Formula	Symmetry	Functional	Result
triclinic C₁₃H₉Cl₂NO₃S	P-1	r2SCAN+SOC	valence spin splitting 0.00 meV; valence spin splitting coefficient α 0.00 eV Å; conduction spin splitting 0.00 meV; conduction spin splitting coefficient α 0.00 eV Å
rhombohedral Ba₂SrPt₇B₂	R-3m	r²SCAN	field gradient Vzz (Ba) -2.18 ×10²¹ V/m²; field gradient's asymmetry (Ba) 0.00; quadrupole coupling size (Ba) 12.4 MHz; highest NQR line (Ba) 6.22 MHz; field gradient Vzz (Sr) 11.3 ×10²¹ V/m²; field gradient's asymmetry (Sr) 0.00
monoclinic Li₂Co₃O₆	Cc	r2SCAN+U shifted to the HSE06 gap	refractive index at long wavelengths 2.41; electronic permittivity 5.83; refractive index at 589 nm 2.62; birefringence at long wavelengths 0.351; birefringence at 589 nm 0.444; onset of direct absorption at 1 per μm 2.71 eV
CaCu2AlS4	I-42m	HSE06	sizes of the largest moments within atomic spheres (Cu) 0.21 μB
rhombohedral NiPd₂AuAl₄	R-3m	r²SCAN	interband ε2 (0.5 eV) 20; interband ε2 (0.75 eV) 5.4; interband ε2 (1 eV) 3.6; interband ε2 (1.25 eV) 3.9; interband ε2 (1.5 eV) 3.3; interband ε2 (2 eV) 9.8
monoclinic V₃SeBr₇	Cm	r2SCAN+U+rVV10	magnetisation 0.24 T
triclinic C₃₂H₂₀N₄	P-1	r2SCAN+rVV10	shear modulus 4.9 GPa; Young's modulus 13.2 GPa; Poisson ratio 0.33; density 1.36 g/cm³; hydrostatic bulk modulus 10.8 GPa; universal anisotropy index 3.4
cubic MgCoRhGa	F-43m	r²SCAN	shear modulus 79.7 GPa; Young's modulus 200 GPa; Poisson ratio 0.26; density 7.90 g/cm³; hydrostatic bulk modulus 137 GPa; universal anisotropy index 0.40
rhombohedral SrAg₆F₈	R-3	r²SCAN	hole mass (in the ab plane) 20 m_e; hole mass (along c) 47 m_e
Mg5RhAu2	Pbam	r²SCAN	absorption of a small sphere in water (400 to 700 nm) 17 μm²/μm³; absorption of a small sphere in water (700 to 1350 nm) 3.1 μm²/μm³
ZrMn5Al	Pnma	r²SCAN	magnetic moment 0.29 μB per atom
rhombohedral RaSiH₆	R-3m	r²SCAN	volume 12.0 Å³ per atom